Calculated properties

1. Fe2Pd (space group Fd-3m): r2SCAN (remark: without LO-TO splitting) highest-frequency Γ mode without LO–TO splitting 420 cm⁻¹
2. Hf2 N4 Ta1 Zr1 (space group P3m1, trigonal): WC near-Fermi-level density of states (DOS, window half-width ≈ 0.2 eV) 0.344 states/eV per atom
3. In2 N4 Sc1 Y1 (space group R-3m, rhombohedral): optB88-vdW (remark: doubtful) average electron effective mass 0.21 m_0
4. Ag1 Au1 Br4 (space group C2/c, monoclinic): HSE06+D3(BJ) formation energy per atom -0.43 eV atom⁻¹